InGaZnO4 in P2/m, Mg on Zn's site next to N on O's site, with its cations ordered, on the O site with 2 Ga + 2 Zn neighbours at a mean 1.99 Å, net spin 1 μB at charge +2 and 0 μB at charge +1, in a metastable form at charge +1 | HISS (remark: one charge is never the lowest (negative U); the pair isn't bound at some charges) | mass-weighted displacement ΔQ between the charge states (+2/+1): 2.67 amu^½ Å | largest displacement of an atom between the charge states (+2/+1): 0.17 Å
polar orthorhombic (Pca21) Hf0.5Zr0.5O2 with Ba on 6.25% of the cation sites and W on 6.25% of the cation sites, stress-free, one quasi-random Hf14Zr14Ba2W2O64 cell | HSE06 | mean static permittivity (at fixed strain): 30.7 | static permittivity along the long axis a (at fixed strain): 22.6 | static permittivity along b (at fixed strain): 35.0 | static permittivity along the polar axis c (at fixed strain): 34.5